Computed values

gaseous InMeCl2, name: dichloro(methyl)indium
functional: ωB97M-V//ωB97X-D3(BJ)
Cl 3p share of the orbital emptied by vertical ionization: 54 %
C 2p share of the orbital emptied by vertical ionization: 36 %
root-mean-square radius of the orbital emptied by vertical ionization: 2.4 Å

α-cristobalite SiO2(101) with 2.4 OSiMe3 and 2.4 OH per nm², O atom (in a molecule with no bond to the surface; bonded to H and C; accepting an H bond from O, donating an H bond to O) of intact adsorbed iPrOH, coverage 0.61 per nm²
functional: r²SCAN on r²SCAN+rVV10 geometries
remark: one of several forms of this termination
Bader charge of O (ground state): -1.19 e
Bader charge of O (with the core hole, counting its charge): -0.73 e
adsorbate's gain of Bader electrons with the core hole (which overstates the charge transfer): 0.12